Calculated properties

Formula	Symmetry	System	Functional	Remark	Result
silicon carbide	P6_3mc	Ta_Si at the C-core 90° Shockley partial in the basal plane, 4H polytype, Burgers vector 1/3⟨1-100⟩, line along ⟨11-20⟩, glide plane (0001), core structure: glide set, with the single-period reconstruction, one defect per 12.3 Å of line	r²SCAN	this method missed its lab check in Si	binding energy to the dislocation (positive if they attract, Fermi level 0.51 eV above the valence band) 1.34 eV; binding energy to the dislocation (positive if they attract, Fermi level 2.07 eV above the valence band) 3.14 eV
silicon	Fd-3m	Ar interstitial at the 90° Shockley partial dislocation, Burgers vector 1/6⟨112⟩, line along ⟨110⟩, glide plane (111), core structure: glide set, with the double-period reconstruction, one defect per 15.4 Å of line	r²SCAN	this method missed its lab check	binding energy to the dislocation (positive if they attract, Fermi level 0.07 eV above the valence band) 2.95 eV; binding energy to the dislocation (positive if they attract, Fermi level 0.59 eV above the valence band) 3.09 eV